Ga5Si (C2/c) was studied in DFT-r2SCAN, where its E_form equals 0.19 eV per atom.
HfTi2Cr3Ge3 (Pnma) was studied in DFT-r2SCAN, where its calculated density equals 7.60 g cm⁻³, its E_hull (compound itself excluded from the hull) equals 26 meV/atom, its cohesive energy per atom equals 4.66 eV per atom and its total density of states (TDOS) at EF equals 0.47 per eV per atom.
Within DFT-r2SCAN, BF3 (P2_1/c) is found to have a calculated VBM–CBM gap of 9.34 eV.
Within DFT-r2SCAN, Ca2Ga(CN2)2N (Cm) is found to have a volume of 13.4 Å^3/atom.